Computed values

Task: estimate the anisotropic Eliashberg theory in PBEsol result for SrAu$_{2}$GaSi in P4/nmm.
Answer: superconducting transition temperature from anisotropic Eliashberg theory 1.3 K

Task: estimate the anisotropic Eliashberg theory in PBEsol result for PbThSe in P4/nmm.
Answer: superconducting transition temperature from anisotropic Eliashberg theory 0.0 K